First-principles data

We ran DFT (r2SCAN) on the (1 0 0) surface of HgPb2S3 [C2/m] (film 6.0 angstroms in thickness) and found that its ionization potential is 4.6 eV.

When Pt substituting for Ni in Ni2PTe2 [P63/mmc] (1 in 12) is calculated with r2SCAN+D3(BJ), the lattice parameter a is 3.607 Å, the cell length c is 17.35 Å, the average distance from the impurity site to the 7 nearest atoms is 2.557 Å and the ΔV/V (per-atom volumes) is 1.324 %.

We ran OFR2 on Zn5AlSeTe5 [P1] (long dopant–dopant distance) (remark: doubtful: it includes the strain energy of another functional's geometry) and found that its pairwise interaction energy ΔE_int (positive = repulsive) is 0.107 eV.

When SbFeO2F2 [C2/c] is calculated with DD-r2SCANH, the theoretical largest energy gap near the Fermi level is 2.349 eV, the theoretical gap between the highest occupied and lowest unoccupied levels is 2.349 eV and the maximum local spin moment is 4.194 μ_B.

When neutral V_Se (site 6 of 6) in Cd2MgSe3 [Cm] (supercell size: 24 atoms, reference: pure elements) is calculated with hybrid DFT (HSE06) (remark: doubtful: it includes the strain energy of another functional's geometry), the defect formation energy is 3.2 eV.

When the (11-20) surface of ZnHg2MgS4 [R3m] (film 4.0 angstroms in thickness) is calculated with HISS, the ionization potential is 6.9 eV.

We ran vdW-DF2 on Ta3TiV6W2 [R3m] and found that its theoretical band gap Eg is 0.0 eV.

We ran DFT-PBEsol on Ni5Fe [Cmmm] and found that its mean atomic volume is 11 Å3/atom.

We ran HISS on the (1 0 0) surface of Sc5SbTe4 [I4/m] (film 9.2 angstroms in thickness) and found that its workfunction is 3.1 eV.

We ran DFT (r2SCAN) on the (100) surface of BaSr2Zn4 [Immm] (8.8 Å film) and found that its workfunction is 2.8 eV.

We ran r2SCAN+SOC on neutral V_B (site 1 of 2) in InB4Sb5 [Cm] (30-atom supercell) and found that its D(E) averaged from about 0.4 eV below to about 0.4 eV above EF is 0.155 states/eV per atom.

We ran rVV10 on OsKOCl4 [C2/m] and found that its D(E) averaged from about 0.2 eV below to about 0.2 eV above EF is 0.614 states/eV per atom and its spin polarisation in the vicinity of the Fermi level is -58.53 %.